Sb3O4Cl (P2/c), neutral Sb vacancy (3-fold site), 32-atom cell, from the pure elements by HSE06 hybrid DFT (remark: doubtful: it includes the strain energy of another functional's geometry) → E$_{f}$ 3.97 eV
ordered Sn$_{0.25}$Ge$_{0.75}$O$_{2}$ (C2/m, monoclinic), neutral interstitial O, 36-atom cell, from the pure elements by DFT-LDA (remark: doubtful: it includes the strain energy of another functional's geometry) → E$_{f}$ 2.59 eV
Ge4Si3 (I-4m2), neutral Si vacancy (site 3 of 3), 28-atom cell, Si-rich by r2SCAN meta-GGA → E$_{f}$ 2.89 eV
Hg6SeTe5 (P2), neutral Se-on-Te antisite (site 2 of 3), 24-atom cell, from the pure elements by LAK (remark: doubtful: it includes the strain energy of another functional's geometry) → E$_{f}$ -0.29 eV
Zn$_{5}$AuY$_{2}$ (P2$_{1}$/m, monoclinic), neutral Y on the Au site, 32-atom cell, from the pure elements by DFT (PBEsol) → E$_{f}$ 2.56 eV
KAgHfF6 (P312), neutral He interstitial, 27-atom cell, from the pure elements by PET-OMat-S+D3(BJ) (machine-learned potential) → E$_{f}$ 0.05 eV
Sn$_{4}$AlAg$_{3}$Sr$_{2}$ (P$\bar{4}$m2, tetragonal), neutral Sn vacancy (site 3 of 3), 30-atom cell, from the pure elements by DFT (PBEsol) → E$_{f}$ 1.61 eV
Hf4CN3 (C2/m), neutral N vacancy (site 1 of 4), 48-atom cell, from the pure elements by DFT (PBEsol) → E$_{f}$ 3.38 eV
Ca6LaTe8 (I4/mmm), neutral H interstitial, 30-atom cell, from the pure elements by HSE06 hybrid DFT (remark: doubtful: it includes the strain energy of another functional's geometry) → E$_{f}$ -0.16 eV
PdPt$_{5}$Ge$_{2}$Si (Cm, monoclinic), neutral Pt vacancy (site 2 of 3), 27-atom cell, from the pure elements by HSE06 hybrid DFT (remark: doubtful: it includes the strain energy of another functional's geometry) → E$_{f}$ 1.34 eV
Ru$_{6}$NbTi (P4/mmm, tetragonal), neutral Ti on the Ru site (next to 8 Ru and 4 Ti), 32-atom cell, from the pure elements by MS1 (remark: doubtful: it includes the strain energy of another functional's geometry) → E$_{f}$ -0.75 eV
WNbTa$_{2}$S$_{8}$ (Pmm2, orthorhombic), neutral Ta vacancy (site 2 of 2), 24-atom cell, from the pure elements by r2SCAN+D3(BJ) → E$_{f}$ 5.91 eV
Sn$_{2}$In$_{3}$IrLa$_{3}$ (P31m, trigonal), neutral In vacancy, 27-atom cell, from the pure elements by PET-OMat-S (machine-learned potential) → E$_{f}$ 1.18 eV
Mo$_{3}$Ti$_{3}$Ge$_{2}$Si (P31m, trigonal), neutral Ge vacancy, 27-atom cell, from the pure elements by SevenNet-0 (machine-learned potential) → E$_{f}$ 2.69 eV
ordered Sn$_{0.5}$Ge$_{1.5}$C (P3m1, trigonal), neutral interstitial Ge, 24-atom cell, from the pure elements by PET-OMAD-S (machine-learned potential) → E$_{f}$ 3.66 eV
SrAg2GaSn (Imm2), neutral Ga interstitial, 25-atom cell, from the pure elements by r2SCAN+SOC (remark: doubtful: it includes the strain energy of another functional's geometry) → E$_{f}$ 1.31 eV
CaCuAl (I4/mmm), neutral Cu interstitial, 30-atom cell, from the pure elements by DFT (PBEsol) → E$_{f}$ 0.65 eV
germanium phosphide, neutral Ge on the P site in a sheet, 48-atom cell, P-rich by DFT (PBEsol) (remark: doubtful: a missing or small moment may come from starting with too little spin, or none) → E$_{f}$ 1.25 eV
CdPbSrO$_{2}$Cl$_{2}$ (Cm, monoclinic), neutral Sr vacancy, 28-atom cell, from the pure elements by HSE06 hybrid DFT (remark: doubtful: it includes the strain energy of another functional's geometry) → E$_{f}$ 8.68 eV
Hf3Ti3Ge2Si (P31m), neutral Ge-on-Ti antisite, 27-atom cell, from the pure elements by PET-OMat-S (machine-learned potential) → E$_{f}$ 0.98 eV
RuNb$_{3}$ (P4/mmm, tetragonal), neutral Ru vacancy, 32-atom cell, Ru-rich by optB88-vdW (remark: doubtful: it includes the strain energy of another functional's geometry) → E$_{f}$ 3.09 eV
NbScB$_{3}$ (Cmcm, orthorhombic), neutral interstitial B, 50-atom cell, from the pure elements by HSE06 hybrid DFT (remark: doubtful: it includes the strain energy of another functional's geometry) → E$_{f}$ 2.33 eV
Bi$_{5}$PtSr$_{8}$ (I$\bar{4}$, tetragonal), neutral interstitial N atom, 28-atom cell, from the pure elements by PET-OMat-S (machine-learned potential) → E$_{f}$ 0.16 eV
Ga$_{2}$InSc$_{3}$N$_{6}$ (Amm2, orthorhombic), neutral In on the Sc site (site 3 of 3), 24-atom cell, from the pure elements by DFT (PBEsol) → E$_{f}$ 4.42 eV